Computed values

Crystal; Case; Method; Remark; Segregation energy from substitutional solution in bulk rhodium (negative when the solute is bound) [eV]
fluorine impurity at the CSL Σ9 (221)[11̄0] symmetric tilt boundary in fcc rhodium; substitutional at a Rh site 1.5 Å from the GB plane, one solute per 0.87 nm²; r2SCAN; this method missed its lab check; -0.80